Computed values

the gas-phase reaction SiF(CH3)3 → Si(CH2)(CH3)2 + HF | PBE0-D3(BJ) (remark: the same calculation in ωB97M-V missed its lab check on main-group barriers; the saddle lies below the separated products) | activation enthalpy at 298 K (one step) 329.1 kJ/mol | activation entropy at 298 K and 1 bar (one step) 11 J/(mol K)
gas-phase reaction Hf(vinyl)Cl3 → HfHCl3 + C2H2 | ωB97M-V//PBE0-D3(BJ) (remark: not checked against measurements; the saddle lies below the separated products) | activation enthalpy at 298 K (one step) 169.8 kJ/mol | Gibbs energy of activation at 298 K and 1 bar (one step) 173 kJ/mol | Gibbs energy of activation at 500 K and 1 bar (one step) 174 kJ/mol | Gibbs energy of activation at 700 K and 1 bar (one step) 174 kJ/mol
gas-phase reaction Ge2H6 + H2O → GeH2(GeH3)(OH) + H2 | CCSD(T)//PBE0-D3(BJ) (remark: not checked against measurements; the barrier from the reactants' complex may be much higher) | activation enthalpy at 298 K (one step, from separated reactants) 210.7 kJ/mol
gas-phase reaction HMe-amd → CH3NCCH2 + CH3NH2, HMe-amd: N,N'-dimethylacetamidine | PBE0-D3(BJ) (remark: the same calculation in ωB97M-V missed its lab check on main-group barriers) | activation enthalpy at 298 K (one step) 304.0 kJ/mol | activation entropy at 298 K and 1 bar (one step) -13 J/(mol K)
gas-phase reaction MoO2Br2 + SiH(OSiH3)3 → Mo(OSi(OSiH3)3)(OH)Br2, second reactant: a molecular model of a hydride; surface modeled: silica | ωB97M-V//ωB97X-D3(BJ) (remark: not checked against measurements) | activation enthalpy at 298 K (from separated reactants, singlet path) 183.0 kJ/mol
gas-phase insertion reaction of SiCl2 with SiH3N(CH3)2 giving CH3N(CH3)SiH2SiHCl2 | PW6B95-D3(BJ)//ωB97X-D3(BJ) (remark: the same calculation in ωB97M-V missed its lab check on activation energies) | activation enthalpy at 298 K (from separated reactants, singlet path) 20.4 kJ/mol
homogeneous gas reaction MoO2I2 + N2H4 → MoO(NH2NH)(OH)I2 (addition route) | ωB97M-V//ωB97X-D3(BJ) (remark: not checked against measurements) | activation enthalpy at 298 K (from separated reactants, singlet path) 55.2 kJ/mol
gas-phase reaction MoOCl4 + Si(OCH3)(OSiH3)3 → MoO(OSi(OSiH3)3)Cl3 + CH3Cl, second reactant: a molecular model of a methoxy group; surface modeled: silica | PBE0-D3(BJ)//ωB97X-D3(BJ) (remark: not checked against measurements) | activation enthalpy at 298 K (from separated reactants, singlet path) 184.7 kJ/mol
gas-phase reaction Y(dmap)3 + H2O → Y(OH)(dmap)2 + Hdmap, dmap: 1-dimethylamino-2-propoxo | ωB97M-V//PBE0-D3(BJ) (remark: not checked against measurements; the saddle lies below the separated products; the reactants first form a complex; the barrier from the reactants' complex may be much higher) | activation enthalpy at 298 K (one step, from separated reactants) -58.9 kJ/mol | Gibbs energy of activation at 298 K and 1 bar (one step, from separated reactants) -9 kJ/mol | Gibbs energy of activation at 500 K and 1 bar (one step, from separated reactants) 25 kJ/mol | Gibbs energy of activation at 700 K and 1 bar (one step, from separated reactants) 57 kJ/mol
the gas-phase reaction RuF6 + NH3 → RuF5(NH2) + HF | ωB97M(2)//PBE0-D3(BJ) (remark: not checked against measurements; the functionals disagree widely; the reactants first form a complex; the barrier from the reactants' complex may be much higher) | activation enthalpy at 298 K (one step, from separated reactants) 8.5 kJ/mol
gas-phase reaction AlH3(NEtMe2) + HF → AlH2F(NEtMe2) + H2 | PBE0-D3(BJ) (remark: not checked against measurements; the reactants first form a complex; the barrier from the reactants' complex may be much higher) | activation enthalpy at 298 K (one step, from separated reactants) -8.0 kJ/mol | activation entropy at 298 K and 1 bar (one step, from separated reactants) -150 J/(mol K)
the gas-phase reaction Sn(tBu)4 → SnH(tBu)3 + Me2C=CH2 | ωB97M(2)//PBE0-D3(BJ) (remark: not checked against measurements) | activation enthalpy at 298 K (one step) 350.6 kJ/mol